DFT results

At the r2SCAN level, Cd2TiZn (space group P4/mmm) (remark: without LO-TO splitting) shows a maximum zone-center phonon frequency (no LO-TO splitting) of 231 cm^-1.
According to MACE-MPA-0 (machine-learned potential), Ge2SiSnTe8 (space group P-4) (remark: without LO-TO splitting) has a maximum zone-center phonon frequency (no LO-TO splitting) of 322 cm^-1.
At the MACE-MPA-0 (machine-learned potential) level, GeN2V3 (space group P6_3/mmc) (remark: without LO-TO splitting) shows a maximum zone-center phonon frequency (no LO-TO splitting) of 315 cm^-1.
At the PET-OMat-S (machine-learned potential) level, FeLi2Ni (space group P4mm) (remark: without LO-TO splitting) shows a maximum zone-center phonon frequency (no LO-TO splitting) of 360 cm^-1.
According to MACE-MPA-0 (machine-learned potential), W2Ni2AgAu (space group Imma) (remark: without LO-TO splitting) has a maximum zone-center phonon frequency (no LO-TO splitting) of 210 cm^-1.
At the MACE-MPA-0 (machine-learned potential) level, an atomically thin sheet of S6Sn2Zr (remark: without LO-TO splitting) shows a maximum zone-center phonon frequency (no LO-TO splitting) of 299 cm^-1.
According to PBEsol, SiSn (space group F-43m) (remark: without LO-TO splitting) has a maximum zone-center phonon frequency (no LO-TO splitting) of 343 cm^-1.
According to Stillinger-Weber (force field), Cd6SSe2Te3 (space group Pm) (remark: without LO-TO splitting) has a maximum zone-center phonon frequency (no LO-TO splitting) of 347 cm^-1.
According to SevenNet-l3i5 (machine-learned potential), InAl2Ga2Sb3As2 (space group Cm) (remark: without LO-TO splitting) has a maximum zone-center phonon frequency (no LO-TO splitting) of 302 cm^-1.
According to MACE-MPA-0 (machine-learned potential), HgMgPbSnTe4 (space group P2/m) (remark: without LO-TO splitting) has a maximum zone-center phonon frequency (no LO-TO splitting) of 162 cm^-1.
According to MACE-MPA-0 (machine-learned potential), Ba3IrO6 (space group C2/m) (remark: without LO-TO splitting) has a maximum zone-center phonon frequency (no LO-TO splitting) of 657 cm^-1.
At the PBEsol level, Au2Ni (space group C2/m) (remark: without LO-TO splitting) shows a maximum zone-center phonon frequency (no LO-TO splitting) of 231 cm^-1.
According to PBEsol, CoF6Sr (space group R-3m) (remark: doubtful; without LO-TO splitting) has a maximum zone-center phonon frequency (no LO-TO splitting) of 614 cm^-1.
At the PET-OMat-S (machine-learned potential) level, Mg4NiPd2RhSb4 (space group I222) (remark: without LO-TO splitting) shows a maximum zone-center phonon frequency (no LO-TO splitting) of 251 cm^-1.
At the SevenNet-0 (machine-learned potential) level, Y4Ru2NiGa (space group R-3m) (remark: without LO-TO splitting) shows a maximum zone-center phonon frequency (no LO-TO splitting) of 171 cm^-1.
At the PET-OMat-S (machine-learned potential) level, AgCu2Ru5 (space group Cm) (remark: without LO-TO splitting) shows a maximum zone-center phonon frequency (no LO-TO splitting) of 266 cm^-1.
At the PET-OMat-S (machine-learned potential) level, La4Pt3Zn (space group Pmm2) (remark: without LO-TO splitting) shows a maximum zone-center phonon frequency (no LO-TO splitting) of 152 cm^-1.
At the PET-OMat-S (machine-learned potential) level, Bi3Cd4Cs (space group P4/mmm) (remark: without LO-TO splitting) shows a maximum zone-center phonon frequency (no LO-TO splitting) of 110 cm^-1.
According to BEEF-vdW, InGa3P3Sb (space group P3m1) (remark: without LO-TO splitting) has a maximum zone-center phonon frequency (no LO-TO splitting) of 347 cm^-1.
At the SevenNet-0 (machine-learned potential) level, Al2B6N5P3 (space group P3m1) (remark: without LO-TO splitting) shows a maximum zone-center phonon frequency (no LO-TO splitting) of 1033 cm^-1.
According to PET-OMat-S (machine-learned potential), CuGaPd2 (space group P4/mmm) (-1.6% biaxial strain in the (001) plane) (remark: without LO-TO splitting) has a maximum zone-center phonon frequency (no LO-TO splitting) of 222 cm^-1.
At the PET-MAD-S 1.6 (machine-learned potential) level, P2Pd8Sb (space group C2/m) (remark: without LO-TO splitting) shows a maximum zone-center phonon frequency (no LO-TO splitting) of 334 cm^-1.
According to PET-OMat-S (machine-learned potential), Hf2O7V2 (space group C2/m) (remark: without LO-TO splitting) has a maximum zone-center phonon frequency (no LO-TO splitting) of 938 cm^-1.
According to MACE-MPA-0 (machine-learned potential), Ge5STe4 (space group Imm2) (remark: without LO-TO splitting) has a maximum zone-center phonon frequency (no LO-TO splitting) of 206 cm^-1.
According to r2SCAN, Ni2Pd2Sn3 (space group Amm2) (remark: without LO-TO splitting) has a maximum zone-center phonon frequency (no LO-TO splitting) of 223 cm^-1.
At the WC level, KLiTe2Zn (space group I-4m2) (remark: without LO-TO splitting) shows a maximum zone-center phonon frequency (no LO-TO splitting) of 349 cm^-1.
According to SevenNet-0 (machine-learned potential), Si7Sn (space group P-4m2) (remark: without LO-TO splitting) has a maximum zone-center phonon frequency (no LO-TO splitting) of 420 cm^-1.
At the rev-vdW-DF2 level, Nb2C (diniobium carbide) (space group P-3m1) (remark: without LO-TO splitting) shows a maximum zone-center phonon frequency (no LO-TO splitting) of 620 cm^-1.
At the r2SCAN level, Co3Rh5 (space group P4/mmm) (remark: doubtful; without LO-TO splitting) shows a maximum zone-center phonon frequency (no LO-TO splitting) of 248 cm^-1.
At the rev-vdW-DF2 level, Br6SnZr (space group C2/m) (remark: without LO-TO splitting) shows a maximum zone-center phonon frequency (no LO-TO splitting) of 215 cm^-1.
At the PET-MAD-S 1.6 (machine-learned potential) level, RbCuF6 (space group R-3m) (remark: without LO-TO splitting) shows a maximum zone-center phonon frequency (no LO-TO splitting) of 671 cm^-1.
According to MACE-MPA-0 (machine-learned potential), Pd2PtSn4 (space group C2/m) (remark: without LO-TO splitting) has a maximum zone-center phonon frequency (no LO-TO splitting) of 174 cm^-1.